Simulation summary

Compound	Space group	Case	Method	Remark	Result
gas-phase protolysis TiCp(OH)Cl2 + H2O → TiCp(OH)2Cl + HCl	-	-	PW6B95-D3(BJ)//ωB97X-D3(BJ)	the same calculation in ωB97M-V missed its lab check on activation energies; the saddle lies below the separated products	Δ‡H at 298 K (singlet PES, referenced to separated reactants) 30.5 kJ mol⁻¹
w-AlN	-	Y_Al-Ti_Al complex, most favourable atomic arrangement for each defect charge	HSE06	not checked against measurements	Fermi level above E_V at which the stable charge state changes between +1 and 0, for a hydrostatic volume change of -1.5% 3.574 eV; Fermi level above E_V at which the stable charge state changes between +1 and 0, for a hydrostatic volume change of +1.5% 3.504 eV; defect level E(+1/0) − E_v, (001) biaxial strain of -2% 3.892 eV; defect level E(+1/0) − E_v, (001) biaxial strain of +2% 3.188 eV; CTL (+1/0) from the valence band edge at -1% strain, [100] uniaxial loading, most favourable orientation 3.607 eV; CTL (+1/0) from the valence band edge at +1% strain, [100] uniaxial loading, most favourable orientation 3.465 eV
Ta4N5	I4/m	O_i migration, highest saddle for diffusion along [001], O coordinated by 1 N, host N off lattice sites	r2SCAN	-	net Bader charge of oxygen -0.89 e; O Bader volume 9.1 Å3
amorphous In-Ga oxide (In:Ga = 1:1)	-	O atom (bonded to 3 In and 1 Ga; 3.49 Å from the defect) at an O vacancy (charge 0; the missing O was bonded to 3 Ga; nearest metals Ga at 1.5 Å, Ga at 1.6 Å, Ga at 2.4 Å, In at 3.4 Å and Ga at 3.4 Å)	r2SCAN	not checked against measurements; a learned potential made the glass; with the core hole its sign may differ	initial-state O 1s core-level shift (CLS) from the mean O binding energy in the defect-free film 0.55 eV; change in the atom's initial-state O 1s binding energy on introducing the defect -0.09 eV
migration of Cl atoms through the bulk iridium lattice	-	-	r2SCAN	this method missed its lab check	activation energy for diffusion (including any defect formation energy) 3.19 eV
reaction Ru(hfac)2(CO)2* → Ru(hfac)2(CO)* + CO* on Ru(0001) precovered with 5.0 H per nm²	-	1.59 nm² cell, hfac: hexafluoroacetylacetonate	rev-vdW-DF2	this method missed its lab check on clean surfaces' barriers; the search may have missed a lower arrangement of the layer; any barrier to entering the layer is left out	apparent activation barrier, referenced to the gas-phase reactant -2.85 eV
CoSi2(111) (Si/Co/Si trilayer termination) + 16.4 N/nm² (adsorbed on the bare surface)	-	reaction N(g) → N(surface), cell area 1.10 nm²	r2SCAN+rVV10	not checked against measurements; a rebuilt layer, which a real surface needn't reach; r2SCAN+rVV10's magnetism here may be an artefact	average reaction energy from zero to this coverage -6.18 eV
reaction Cu(hfac)2(g) + 8 HCHO(g) → Cu(s) + 3 C2H2(g) + 12 CO(g) + 12 HF(g)	-	hfac: hexafluoroacetylacetonate	optB88-vdW//rev-vdW-DF2	this method missed its lab check, putting depositions too far uphill	electronic energy of reaction 6.83 eV; reaction free energy ΔG(T = 200 °C, p_i = 1 bar for each gas) -7.39 eV; reaction free energy ΔG(T = 300 °C, p_i = 1 bar for each gas) -10.14 eV; reaction free energy ΔG(T = 400 °C, p_i = 1 bar for each gas) -12.88 eV
C-site O near the boundary between SiO2 and polar-face 4H-SiC	-	C-terminated (000-1) 4H-SiC/SiO2 interface 2, site 3.6 Å from it on the 4H-SiC side, bonded to 4 Si	HSE06	one site in one model; one charge is only metastable; this method missed its lab check	defect level (0/-1) above E_V of 4H-SiC 3.41 eV; depth of the 0/-1 charge transition level below the conduction band edge of 4H-SiC -0.27 eV; 0/-1 trap level above the valence band edge of amorphous SiO2 5.81 eV; trap level (0/-1) below E_C of a-SiO2 1.66 eV
rocksalt-structured GaN with 25% of its cation sites taken by Ca and 12.5% by Nb	-	fully relaxed, single Ga30Ca12Nb6N48 SQS	r2SCAN+rVV10	-	ECN(N) 3.9; mean bond length of nitrogen atoms 2.068 Å
amorphous InGaZnO_x (In/Ga/Zn molar ratio 1/2/1)	-	O atom (bonded to 3 In and 1 Ga; 3.22 Å from the defect) at an O vacancy (charge +2; the missing O was bonded to 1 In, 1 Ga and 1 Zn; nearest metals In at 2.1 Å, Zn at 2.3 Å, Ga at 2.6 Å, Ga at 3.7 Å and Ga at 3.9 Å)	r2SCAN	such values missed their lab check; a learned potential made the glass	¹⁷O quadrupole coupling constant (C_Q) -3.44 MHz; electric field gradient asymmetry parameter 0.35
gaseous Hf(iPr)Cl3	-	name: trichloro(isopropyl)hafnium	binary-encounter-Bethe (BEB) theory on G0W0 levels//ωB97X-D3(BJ)	not checked against measurements	total electron-impact ionization cross section at 10 eV 0.0549 Å²; total electron-impact ionization cross section at 12 eV 0.352 Å²; total electron-impact ionization cross section at 15 eV 3.09 Å²; total electron-impact ionization cross section at 20 eV 8.81 Å²; total electron-impact ionization cross section at 30 eV 16.4 Å²; total electron-impact ionization cross section at 50 eV 22.2 Å²
4H-SiC	-	V_C-Al_Si complex, 4H polytype, charge -1, on the C site with 4 Si at 1.88 to 1.90 Å and the Si site with 4 C at 1.88 to 1.89 Å, atom: Si with 3 C at 1.88 to 1.94 Å, 1.9 Å from the defect	r2SCAN	the ground state's spin is unsure; the vacancy's electrons may be shared out unevenly	ground-state Bader charge of Si 1.53 e; shift in the QTAIM atomic charge of Si from its value in the defect-free crystal -1.20 e
reaction of Ti(CH3O)3Br with CH3OH to form Ti(CH3O)4 and HBr in the gas phase	-	-	ωB97X-D3(BJ)	-	Ti-O bond length in the first product (bond formed by the reaction) 1.80 Å; Mayer bond order of the first product's new titanium–oxygen bond 0.97; q_Hirshfeld(Ti) in product 1 0.67 e; new H–Br bond length in the second product 1.42 Å; Mayer bond order between the newly bonded H and Br atoms in the second product 0.99
wurtzite ZnO with Ce on 2.08% of the cation sites and compensating vacancies on 2.08% of the cation sites	-	stress-free, one quasi-random Zn46CeO48 cell	LDA	the same calculation in r2SCAN+rVV10 missed its lab check	ε_∞ perpendicular to c 5.07; ion-clamped dielectric constant parallel to c 5.14
bare (110)-oriented molybdenum surface	-	ordered monolayer of the phosphonic acid C6H2F5O3P (R-PO(OH)2 → RPO3H* + ½ H2, R = pentafluorophenyl), packing density 4.09 molecules/nm², 2 per supercell	rev-vdW-DF2	-	average number of bonds anchoring the adsorbate to the surface 3 per molecule; mean O_ads–Mo_surf bond length 2.27 Å